formula	symmetry	case	method	remark	density of electronic states g(E) within roughly 0.2 eV on either side of the Fermi level [states/eV per atom]
LuNi2B2C	I4/mmm	-	optB88-vdW	-	0.502
Pd2Ni2GeSi3	Pm	+1.5% biaxial strain in the (001) plane, other dimensions held	DFT (PBE)	-	0.327
Hf1 Se4 Sn1	R-3m, no. 166	-	DFT (PBEsol)	-	0.350
Au1 Pd1 Sn8	C222, no. 21	-	r2SCAN meta-GGA	doubtful	0.401